Task: estimate the PBE+D3(BJ) result for Mo3SnS4Se4 (space group Pmm2).
Answer: calculated band gap 0.00 eV